According to r²SCAN, TaP (space group I41md) (remark: not checked against measurements) has a ballistic conductance per cross-sectional area of the bulk crystal for [1-10] transport at room temperature of 0.0540 ×10¹⁵ S/m².
According to r2SCAN+rVV10, ZrO2 with the monoclinic P21/c structure and dual cation substitution by Ca (3.12%) and Ta (6.25%) (stress-free, Zr29Ta2CaO64 SQS supercell, one configuration) has a β angle of 99.1 degrees and a volume per cation site of 34.93 Å3.
At the a collision-limit estimate on ωB97M-V//PBE0-D3(BJ) level, the gas-phase reaction Cr(PF3)6 → Cr(PF3)5 + PF3 (remark: not checked against measurements) shows a log10 of the upper limit to the high-pressure-limit rate constant (s⁻¹) at 200 °C of 0.9, a log10 of the upper limit to the high-pressure-limit rate constant (s⁻¹) at 300 °C of 4.6 and a log10 of the upper limit to the high-pressure-limit rate constant (s⁻¹) at 400 °C of 7.1.
According to r²SCAN, N substituting for O (N_O) in α-quartz silica (charge -1, C1 symmetry, local vibrational mode: the only one, an asymmetric Si-N-Si stretch) (remark: its lab check passed, but had no case like this) has a harmonic wavenumber shift Δν for ¹⁵N-for-¹⁴N substitution at the defect's nitrogen atom of -32.0 cm-1.
According to rev-vdW-DF2, the band of the twist of NH2 bonded to Hf and Si (mixed with the wag of NH2 bonded to Hf and Si; the higher in wavenumber of 2 such; one mode per cell) at the reacting site after the step N-HfCl3* + NH3 → N-HfCl2(NH2)* + HCl (earlier: HfCl4 binds at N-H and loses Cl as HCl) on β-Si3N4(0001) functionalized with NH2 at 6.0/nm² and NH at 6.0/nm² (slab model with a cell area of 1.5 nm²) (remark: such values missed their lab check in r2SCAN+rVV10; the product may have lower forms) has a harmonic frequency ω of 1078 cm-1.
According to r²SCAN, the CsCl-type IrAl(110) / 7 atomic planes of N-terminated rock-salt TaN(111) / CsCl-type IrAl(110) junction (listed from the bottom up, matched at 8:12:8 surface cells, strained by up to 3.2%, each crystal's close-packed rows turned from the last one's by 7° then 7°) (remark: this method missed its lab check; an idealized interface; a layer is distorted or partly rebuilt; a lower structure may exist) has an interfacial work of adhesion, TaN to upper IrAl of 1.50 J/m2.
According to BEEF-vdW on rescaled rev-vdW-DF2 geometries, Mo in place of one Si atom 0.4 Å below the Si-terminated NbSi2(10-12) surface (remark: the same calculation in rev-vdW-DF2 missed its lab check on pure metals) has a substitution energy of Mo for Si relative to bulk Mo and bulk Si of 2.02 eV and a segregation energy E_seg with respect to the same type of site at a depth of 4.1 Å (negative if this site is favoured) of -0.17 eV.
According to r²SCAN, an O atom (bonded to 2 In and 2 Zn; 3.41 Å from the defect) at an O vacancy (charge +2; the missing O was bonded to 4 In; nearest metals In at 2.2 Å, In at 2.5 Å, In at 2.6 Å, In at 2.6 Å and Zn at 2.9 Å) in a-InZnO (In:Zn = 1:3) (remark: not checked against measurements; a learned potential made the glass; without the cell's charged background, about 0.2 eV higher per unit of positive charge; with the core hole its sign may differ) has an initial-state contribution to the O 1s binding energy shift from the average over O atoms in the defect-free film of 0.76 eV and an O 1s binding energy shift in the initial-state approximation, relative to the same atom without the defect of 0.27 eV.
According to r2SCAN+rVV10//rev-vdW-DF2, the reaction Co(Cp)* → Co* + (Cp)* on Si-terminated CoSi2(111) (remark: this method puts whole depositions too far uphill) has a ΔE_rxn (species adsorbed separately) of 0.91 eV.
At the r2SCAN+rVV10//rev-vdW-DF2 level, SiCl3CH3 adsorbed on Si-terminated hexagonal MoSi2(10-11) (remark: the same calculation in rev-vdW-DF2 missed its lab check) shows a binding energy to the surface (negative if bound) of -0.48 eV and a formation energy relative to CH4(g), SiH4(g), HCl(g) and H2(g) of -2.97 eV.
At the HSE06 on r2SCAN geometries level, the O atom (of those within 4 Å) whose 1s level changes most at an O vacancy (charge +2) in a-GaZnO (Ga:Zn = 5:1) (remark: such values missed their lab check; a learned potential made the glass; some sites include a lasting rearrangement of the glass) shows a 7-site mean of the magnitude of C_Q = eQV_zz/h for O-17 of 5.10 MHz, a smallest magnitude of C_Q = e²qQ/h for ¹⁷O among 7 sites of 3.57 MHz, a maximum absolute nuclear quadrupole coupling constant C_Q of oxygen-17 among 7 sites of 6.57 MHz and a standard deviation (1σ) of the magnitude of the ¹⁷O quadrupolar coupling constant C_Q over 7 sites of 1.23 MHz.
At the HSE06//r2SCAN+rVV10 level, the removal of one surface atom as SiCl3(g) on Si(100)-p(2×2) + 8.5 Cl/nm², adsorbed on the bare buckled-dimer surface (in-plane supercell area: 1.18 nm2) (remark: not checked against measurements; a rebuilt layer, which a real surface needn't reach; an upper bound) shows an E_rem, lowest value among the sites found, any ligands sourced from the surface of 2.34 eV.
At the r2SCAN+rVV10//rev-vdW-DF2 level, an adlayer of CH3O on Al-terminated Al3Ti(110) (1.4 nm² cell) (remark: not checked against measurements; the surface itself rearranges; at best metastable in rev-vdW-DF2; may be far too high, as forms that rebuild the surface were set aside) shows a ΔEf per adsorbate at θ = 13.6 nm⁻² (ref. CH4(g), H2O(g), H2(g)) of 0.43 eV.
At the RPBE//r2SCAN+rVV10 level, the reaction GaCl2* + F* + HCl(g) → GaCl3* + HF(g) at a top Ga atom (originally bonded to 6 F) on GaF3(01-12) surface at a six-coordinate site (in-plane supercell area: 2.01 nm2) (remark: not checked against measurements; a state may be metastable) shows a ligand-uptake reaction energy of 0.66 eV.
According to ωB97M-V//ωB97X-D3(BJ), the gas-phase dissociation HfCpF⁻ → HfCp + F⁻ (remark: not checked against measurements) has a ΔE_diss(0 K) of 4.12 eV.
According to PBEsol, substitutional Ge (Mo site) at the 1/2⟨111⟩ dislocation of screw character in molybdenum (space group Im-3m) (b = 1/2⟨111⟩, ξ ∥ ⟨111⟩, defect repeated periodically every 8.1 Å along the line) has a shortest bond length of Ge at the dislocation core of 2.62 Å, a q_Löwdin(Ge) at the dislocation core of -0.50 e, a distance of the lowest-energy site from the dislocation core centre of 1.6 Å and a ΔV/V (Voronoi) of its most favorable site in the clean core of 3.3 %.
According to HSE06, a stack of amorphous SiO2 on β-Ga2O3(010) (interface no. 2) (remark: one small model of the interface; this method missed its lab check) has a valence band offset (VBM of β-Ga2O3 less that of amorphous SiO2) of -0.27 eV and a conduction band offset (CBM of amorphous SiO2 less that of β-Ga2O3) of 3.55 eV.
At the optB86b-vdW on r2SCAN geometries level, Al migration by the interstitial mechanism in Ti5Si3 (space group P63/mcm) (remark: not checked against measurements) shows a migration energy along [001] of 2.04 eV, an upper-bound activation energy for migration in three dimensions of 4.05 eV, a formation energy of the highest transition state for Al migration, referenced to bulk Al of 2.83 eV, a ΔE (true interstitial − most stable form, on a host atom's site) of 0.46 eV and a migration barrier for purely interstitial diffusion, without occupying a host lattice site of 1.58 eV.
At the HSE06 level, an O atom (bonded to 2 Hf at 1.90 to 1.94 Å with an angle of 159°; 1.0 Å into the amorphous HfO2 from the SiO2/HfO2 interface nearest the channel's lower face) in a stack of (001) silicon with HfO2 over a nitrogen-containing SiO2 interlayer (remark: one small model of the interface) shows an oxygen partial atomic charge (IAO scheme, ground state) of -0.69 e.
At the r2SCAN+rVV10 level, the etch step Br2(g) → Br (on 1 Ga) + Br (on 1 N) (Br2 breaking its Br-Br bond) on bare (10-10)-oriented GaN substrate (lateral cell size: 0.99 nm²) (remark: so low a frequency is only rough) shows a TS imag. freq. (lower limit) of 35 cm-1.
According to B3LYP-D4/C-PCM, the transition state in the aqueous cleavage of the Si-O bond of Si(CH3)3-OSiH3 (a cluster model of a low-k organosilicate) by water (helped by NH4⁺) (3 further explicit waters, etchant at 1 mol/L, direct path with no adduct; at this point: Si-O forms, Si-O breaks and H transfer) has a d(Si–O) for the bond to the leaving group of 2.265 Å, an absolute value of the imaginary frequency of 93 cm-1, a bond-forming Si–O distance of 1.880 Å and an angle between the forming bond and the leaving-group bond of 176 degrees.
At the optB88-vdW//rev-vdW-DF2 level, dissociation of H from adsorbed SiH3OC(CF3)(CHC(CF3)(O)), leaving SiH2OC(CF3)(CHC(CF3)(O))* with H* also adsorbed, at Cu(111) (remark: the same calculation in rev-vdW-DF2 missed its lab check; it probably has a faster way to split) shows an activation energy from the adsorbed reactant of 0.33 eV and an ETS − E(gas-phase reactant) of -0.62 eV.
According to r2SCAN on r2SCAN+rVV10 geometries, a surface Ru atom (bonded to H, O and 9 Ru, and to O of the adsorbate; 1.0 Å below the adsorbate-free surface's top heavy atom) beside the adsorbed product of the step H2O → OH* + H* (H2O dissociates at a bond to H) on Ru(0001), with a quarter layer of O in hcp hollows (2×2) (coverage 0.99 per nm²) (remark: the product may have lower forms) has a net Bader charge of the ruthenium atom in the ground state of 0.44 e and a Bader charge of Ru with the core hole (hole charge included) of 0.11 e.
According to DD-r2SCAN, a N-site vacancy (V_N) in 2H-aluminum nitride (M_tot = 0 μ_B at q = +3, M_tot = 1 μ_B at q = +2) has a (+3/+2) CTL above the VBM of 1.29 eV and a (+3/+2) CTL below the CBM of 5.36 eV.